the gas-phase reaction Nb(CF3)Cl4 → NbCl4 + CF3 | PBE0-D3(BJ) | d(Nb-C) to the leaving ligand in the reactant: 2.264 angstrom | summed Wiberg-Mayer bond order to the departing ligand: 0.71 | k<sub>rel</sub> (relaxed force constant) of the bond undergoing dissociation: 150 N/m | sum of Bader atomic charges over the leaving ligand in the reactant: -0.43 e | electronic bond dissociation energy without fragment relaxation: 210 kJ/mol
Al(CH3)3 adsorbed on Al-terminated θ-CuAl2(001) precovered with 1.6 acac per nm², 1.83 nm² cell, acac: acetylacetonate | RPBE//rev-vdW-DF2 (remark: the same calculation in rev-vdW-DF2 missed its lab check on clean surfaces; the surface itself rearranges; the clean surface's cell may differ in width; it binds differently on the clean surface) | ΔE<sub>ads</sub> relative to the clean surface (positive = weaker adsorption): 0.28 eV
aqueous cleavage of the Si-Si bond of SiH2(OH)-SiH2BH3⁻ (a cluster model of boron-doped silicon) by HF2⁻, 3 extra explicit H2O, [etchant] = 1 M, associative pathway | ωB97M-V/C-PCM//B3LYP-D4 (remark: this method missed its lab check; continuum solvation is poor at so high a charge) | Gibbs free energy of the reactant complex relative to the separated reactants at 25 °C: 26.5 kJ/mol | Gibbs free energy of the intermediate (adduct) relative to the separated reactants at 25 °C: 53.5 kJ/mol | free energy of the second transition state (Si–Si bond breaking, 2 hydrogen transfers) with respect to the isolated reactants at 25 °C: 141.8 kJ/mol | ΔG(separated reactants → product complex) at 25 °C: -104.7 kJ/mol
cyclo[CH(SiI<sub>3</sub>)CHCHCHCH]* on Si-terminated RhSi(011) (MnP structure, b < a < c) | detailed balance with unit sticking on r2SCAN+rVV10//rev-vdW-DF2 (remark: the same calculation in rev-vdW-DF2 missed its lab check on binding energies) | log10(k<sub>des</sub>/s⁻¹) at 200 °C: -2.3 | log10(k<sub>des</sub>/s⁻¹) at 300 °C: 1.6 | log10(k<sub>des</sub>/s⁻¹) at 400 °C: 4.3
Ir(cyclo[C(CH<sub>2</sub>)CHCHCHCH])(chd)* → Ir(chd)* + cyclo[C(CH<sub>2</sub>)CHCHCHCH]* on Ir(111), chd: 1,3-cyclohexadiene | harmonic transition-state theory on rev-vdW-DF2 (remark: this method missed its lab check on barriers) | 200 °C forward rate constant, log10(k/s⁻¹): 10.1 | 300 °C forward rate constant, log10(k/s⁻¹): 10.7 | 400 °C forward rate constant, log10(k/s⁻¹): 11.1 | log10 of the backward rate constant in site⁻¹ s⁻¹ at 300 °C and unit coverages: 4.1
a-InGaZnO<sub>4</sub> cooled at a rate of 3 × 10¹² K/s, O atom (bonded to 1 In, 2 Ga and 1 Zn; 3.80 Å from the defect) at an O vacancy (charge 0; the missing O was bonded to 3 In; nearest metals In at 1.7 Å, In at 2.1 Å, In at 2.4 Å, Ga at 2.9 Å and Ga at 3.5 Å) | DFT-r2SCAN (remark: such values missed their lab check; a learned potential made the glass) | C_Q (e²qQ/h) of ¹⁷O: -2.40 MHz | η (EFG): 0.37
reaction Me-amd* → CH3NC(CH3)NCH2* + H* on Ni(111), Me-amd: N,N'-dimethylacetamidinate | r2SCAN+rVV10//rev-vdW-DF2 (remark: not checked against measurements) | reaction energy relative to isolated adsorbed species, without coadsorbate interactions: -0.10 eV
polar orthorhombic Hf<sub>0.25</sub>Zr<sub>0.75</sub>O<sub>2</sub> (space group Pca2₁), zero stress, single Zr<sub>24</sub>Hf<sub>8</sub>O<sub>64</sub> SQS, homogeneous polarization switching via the tetragonal phase | HSE06 on r2SCAN+rVV10 geometries (remark: not checked against measurements) | ferroelectric switching barrier: 49.8 meV per formula unit